Computed values

r²SCAN predicts that NiRu3As6P2 (P2/m) has an occupation n_4p per As atom of 3.3, an EF-referenced center of mass of the occupied As 4p partial DOS of -4.30 eV, an occupation n_3p per P atom of 3.3 and an EF-referenced center of mass of the occupied P 3p partial DOS of -4.43 eV.
r2SCAN+SOC gives CeSe2I2 (C2/m) a r2SCAN band gap with spin-orbit coupling of 0.63 eV.
r²SCAN gives Ba3CaGe2O8 (P-3m1) an energy spacing of the two uppermost valence bands of 0.00 eV.
r²SCAN predicts that hexagonal LaCo3Cu2 (P6/mmm) has a La 5d PDOS at EF (states/eV/La atom) of 0.41, a La 4f PDOS at EF (states/eV/La atom) of 0.047, a Co 3d PDOS at EF (states/eV/Co atom) of 0.33 and a Cu 3d PDOS at EF (states/eV/Cu atom) of 0.045.
r²SCAN predicts that Na2ZrF6 (P21/c) has a distance to the convex hull of 1 meV atom⁻¹, a cohesive energy per atom of 5.10 eV atom⁻¹ and a theoretical density of 3.53 g cm⁻³.
r2SCAN+U+rVV10 predicts that monoclinic K2V3Br8 (C2/m) has a CBM effective mass of 3.90 mₑ.
r²SCAN predicts that trigonal V4Pt2CN (P-3m1) has a resistivity–mean free path product along the worst axis of 24.5 ×10⁻¹⁶ Ω m².
r²SCAN gives hexagonal Ti6AlP2 (P-62m) a g(EF) of 0.37 per eV per atom.
r²SCAN gives Ru2PdZn9 (P4/mmm) a CIE L* of 75, a redness (a*) of 1, a yellowness (b*) of 9 and a colour coordinate C* (CIELAB) of 9.
r²SCAN gives monoclinic Y2MgPdO6 (P21/c) a linear pressure coefficient of Eg of 14.3 meV/GPa, a computed hydrostatic deformation potential of the gap (dE_g/dlnV) of -2.50 eV, a computed dE_g^dir/d ln V of -2.50 eV and a hydrostatic bulk modulus of 175 GPa.
r²SCAN predicts that tetragonal Cs3TiOF5 (I4mm) has an energy spacing of the two uppermost valence bands of 0.00 eV.
r2SCAN+U gives monoclinic Mg4MnO5 (C2/m) a shear modulus μ of 116 GPa, a Young's modulus (Y) of 282 GPa, a Poisson's ratio σ of 0.21, a theoretical density of 3.99 g cm⁻³, a hydrostatic bulk modulus of 165 GPa and a universal elastic anisotropy (AU) of 0.17.